Calculated properties

| compound | symmetry | method | remark | result |
|---|---|---|---|---|
| NaMnO2 | I41/amd | a study of an altermagnet's splitting in HSE06 (with r2SCAN+U's k-mesh correction) | from a coarse k-mesh | HSE06 mean altermagnetic band splitting 0.081 eV |
| VInTe$_{3}$ | No. 11 | HSE06+D3 | - | ΔH$_{f}$ -0.52 eV per atom |
| Co5Al6 | Immm | r²SCAN | the magnetic order is undecided | net spin moment 0.00 Bohr magnetons per atom |
| CoSrSb$_{2}$S$_{5}$ | No. 14 | r²SCAN | - | largest local moment 2.32 Bohr magnetons; magnetization 0.00 T; energy gain of the FM state over the most stable alternative spin configuration -31 meV per magnetic atom |
| W$_{6}$Fe$_{3}$Mn$_{12}$NiNaO$_{36}$ | No. 1 | r2SCAN+U | - | net spin moment 0.29 Bohr magnetons per atom |
| In$_{6}$Nb$_{3}$Si | No. 8 | r²SCAN | - | net spin moment 0.00 Bohr magnetons per atom |
| AuCu$_{2}$AsS$_{4}$(001) slab | No. 121 | r2SCAN+rVV10 | - | surface energy σ 0.49 J/m² |
| barium iodate | No. 147 | r²SCAN | - | compression modulus 26 GPa |